Simulation summary

[hybrid DFT (HSE06)] m-ZrO2, substitutional C impurity at the O site paired with a substitutional Sc impurity at the Zr site, charge 0, spin 1/2, on the O site with 3 Zr at a mean 2.09 Å, about C1 symmetry, nucleus: Zr with 6 O at 2.04 to 2.34 Å and 1 C at 2.41 Å, 2.41 Å from the atom with the most spin (remark: this charge is never the stable one; the isotropic part lacks core polarization): ⁹¹Zr anisotropic hyperfine coupling constant b (A∥ = a + 2b) = -3.85 MHz